DFT results

N substituting for O (next to 1 Si and 2 Sn) in Sn3SiO8 (space group Cmmm) (1 in 16) was studied in PBE, where its net spin magnetic moment per cell equals 0.999 μB and its largest single-site spin moment (m_max) equals 0.575 μB.
a (010)-oriented orthorhombic LiAg2Br3 surface (space group No. 65) (8.4 Å thick) was studied in PBEsol, where its surface energy γ equals 0.17 J/m^2.
cubic Ag3W (space group No. 225) was studied in r2SCAN (remark: doubtful), where its density of states within about 0.4 eV of the Fermi energy equals 0.765 states/eV per atom.
Within PBEsol, the Zr_In defect in tetragonal InHF2 (space group No. 123) (1 out of 8) (remark: doubtful: it includes the strain energy of another functional's geometry) is found to have a substitution energy of -4.11 eV.
a (100)-oriented monoclinic Al6P3As2Sb surface (space group No. 5) (18.0 Å thick) was studied in PBEsol, where its surface energy γ equals 0.86 J/m^2.
A neutral P vacancy in Li2TaPO6 (space group R3) (40-atom cell) was studied in PBEsol, where its average nearest-neighbor outward relaxation at the defect site equals 0.133 Å and its maximum atomic displacement in the host lattice equals 1.188 Å.
The N_O defect in delafossite CuInO2 (1 out of 14) was studied in PBEsol, where its substitution energy equals 3.70 eV.
W3MoS4Te2Se2 (space group Pm) was studied in rev-vdW-DF2, where its E_f equals -0.64 eV per atom.
Within LDA, PbCdTe2 (space group R-3m) (remark: doubtful: it includes the strain energy of another functional's geometry) is found to have an E_f of -0.26 eV per atom.
Measurements on CoSe2 (Pa-3) find a band gap of 0 eV (pyrite, a metal, no gap). cubic CoSe2 was studied in PBE, where its calculated band gap Eg equals 0.00 eV.
Within PBE, the Nb_Mo defect (site 2 of 2) in a sheet of WMo2ReS8 (25% Nb-doped) is found to have a density of states within about 0.4 eV of the Fermi energy of 0.126 states/eV per atom.
Within r2SCAN, the Zr_Sr defect in hexagonal SrPd5 (space group No. 191) (1 out of 6) is found to have a density of states within about 0.4 eV of the Fermi energy of 0.790 states/eV per atom.
Within vdW-DF, the Zr_Hg (q = 0) defect (site 1 of 2) in hexagonal ZrScHg6 (space group No. 187) (24-site supercell, all Δμ = 0 relative to the elemental phases) (remark: doubtful: it includes the strain energy of another functional's geometry) is found to have an energy of formation of 0.13 eV.
The V_O (q = 0) defect in tetragonal BiCuSeO (space group No. 129) (supercell of 32 atoms) was studied in LDA, where its average nearest-neighbor outward relaxation at the defect site equals -0.040 Å and its maximum atomic displacement in the host lattice equals 0.211 Å.
Experiment gives SiO2 (phase not stated) a mean surface energy of 0.287 J/m² (surface free energy in vacuo). Within PBE, the (001) surface plane of low cristobalite (SiO2) (8.8 Å thick) is found to have a surface energy γ of 1.91 J/m^2.
SnBiSbTe4 (space group C2/m) was studied in PET-MAD-S 1.6 (machine-learned potential), where its bulk modulus B equals 40 GPa.
Within r2SCAN, cubic CuIr3 (space group No. 221) (remark: doubtful: it includes the strain energy of another functional's geometry) is found to have an alloy formation energy referenced to the Fm-3m phases of iridium and copper of 220.6 meV atom⁻¹.
The N_O defect (site 3 of 6) in monoclinic Pb3ZrTi2O9 (space group No. 8) (1 out of 18) was studied in RPBE (remark: doubtful: it includes the strain energy of another functional's geometry), where its substitution energy equals 4.89 eV.
Within PBE, As substituting for Se in trigonal Se (space group P3121) (1 in 27) is found to have an average nearest-neighbor distance at the 2-coordinate dopant site of 2.491 Å.
A (0001)-cut slab of Gd2O3 (~12 Å thick, outermost O replaced by S) was studied in PBEsol, where its net magnetic moment μ equals 2.80 Bohr magnetons per atom.
Within PBE, a (111)-oriented alpha-AuTi3 surface (11.6 Å thick) is found to have a surface energy γ of 1.78 J/m^2.
Within PBE, a (100)-oriented orthorhombic NbW2 surface (space group No. 69) (4.8 Å thick) is found to have a density of states within about 0.2 eV of the Fermi energy of 1.395 states/eV per atom.
Within PBEsol, Sc2GaN3 (space group P-3m1) is found to have a V/N of 10.6 A^3/atom.
Within PBE0, the Si_i (q = 0) defect in monoclinic ordered Ge1.5Si1.5N4 (space group No. 5) (supercell of 28 atoms) is found to have a calculated largest energy gap near the Fermi level of 3.230 eV and a calculated energy of the lowest unoccupied state relative to the highest occupied state of 3.230 eV.